- aluminum thiophosphate (AlPS4) (P-42c): the Bethe-Salpeter equation (on r2SCAN's bands) Eb^BSE (lowest singlet exciton) 0.390 eV, first bright exciton energy above S1 271 meV, total oscillator strength f_tot of the first bright exciton 0.13 per nm³, first bright exciton's oscillator strength in its most strongly absorbed polarisation 0.4 per nm³, energy of the lowest singlet exciton relative to the lowest triplet 274.3 meV
- K2TiBr6 (Fm-3m), gap: G0W0: the Bethe-Salpeter equation (on r2SCAN's bands) Eb^BSE (lowest singlet exciton) 1.131 eV, E(first bright exciton) − E(S1) 419 meV, total oscillator strength f_tot of the first bright exciton 1.25 per nm³, first bright exciton's oscillator strength in its most strongly absorbed polarisation 1.2 per nm³, energy of the lowest singlet exciton relative to the lowest triplet 129.9 meV
- Ga2SiF6 (Fm-3m): the Bethe-Salpeter equation (on r2SCAN's bands) Eb^BSE (lowest singlet exciton) 0.844 eV, first bright exciton energy above S1 0.000 meV, total oscillator strength f_tot of the first bright exciton 13.49 per nm³, first bright exciton's oscillator strength in its most strongly absorbed polarisation 13.5 per nm³, energy of the lowest singlet exciton relative to the lowest triplet 1541.7 meV
- Ba2YPaO6 (Fm-3m), gap: HSE06: the Bethe-Salpeter equation (on r2SCAN's bands) Eb^BSE (lowest singlet exciton) 1.417 eV, energy of the lowest singlet exciton relative to the lowest triplet 304.4 meV